Simulation summary

| Crystal | System | Functional | Highest occupied energy level of the slab relative to vacuum after the reaction step and removal of any gaseous product [eV] | Lowest unoccupied orbital energy ε_LUMO of the slab relative to E_vac (post-step, any volatile product removed) [eV] | Outward dipole difference per cell, μ_final − μ_initial, between the surfaces after and before the step, with any gaseous product desorbed [e Å] |
|---|---|---|---|---|---|
| hydroxylated (0001) surface of α-quartz SiO2 with 9.7 geminal Si-OH groups per nm² | etch step (*O)SiF3 + H(g) → *O• + SiHF3(g) (H• breaking the last Si-O back bond, from the Si side; once the site has reacted with 1 HF), simulation box with 1.44 nm² in-plane area | r²SCAN+rVV10 | -8.11 | -6.50 | 0.06 |